crystal	space group	case	functional	BSE core-exciton binding energy of the first S K-edge peak [eV]	sulfur K-edge XANES linear dichroic signal [Mb]
CaLaGa3S7	Cmm2	element: S	BSE on r2SCAN	-0.9	0.21
Sm3CuSiS7	P63	element: S, site: S3	BSE on r2SCAN	-2.0	0.04
As2S5	Fdd2	element: S, site: S2	BSE on r2SCAN	1.5	0.32
ScIn3S6	I41/amd	element: S	BSE on r2SCAN	-1.7	0.12